First-principles data

| compound | case | theory | remark | TS Gibbs energy relative to the separated reactants at 25 °C (Al-O breaks, H transfers) [kJ/mol] |
|---|---|---|---|---|
| aqueous cleavage of the Al-O bond of Al(OH)2(H2O)-OSi(OH)3 (a cluster model of a silicate of Al) by water (helped by NH3) | 3 further explicit waters, etchant at 1 mol/L, hydrolysis | PBE0-D3(BJ)/SMD//B3LYP-D4 | this method missed its lab check; includes the metal's uptake of water; the metal may hold too few waters; forms with a further bridge, which can be much lower, were left out | 24.0 |